DFT results

amorphous InGaZnO4 (cooled at 270 K/ps), In atom (neighbours O at 2.09, 2.15, 2.18, 2.36, 2.36 and 2.41 Å; nearest metal Zn at 2.93 Å; 5.06 Å from the defect) at an O vacancy holding one H (charge 0; as H on metal; the missing O was bonded to 1 In, 1 Ga and 2 Zn; nearest metals Ga at 1.8 Å, Zn at 2.1 Å, In at 2.4 Å, Zn at 2.6 Å and Ga at 2.6 Å) | LAK on r2SCAN geometries (remark: not checked against measurements; a learned potential made the glass; the isotropic part lacks core polarization; this form is never the stable one in HSE06) | isotropic ¹¹⁵In hyperfine coupling 34.7 MHz | principal ¹¹⁵In hyperfine value (smallest in size) 33.4 MHz | principal ¹¹⁵In hyperfine value (middle in size) 33.6 MHz | principal ¹¹⁵In hyperfine value (largest in size) 37.0 MHz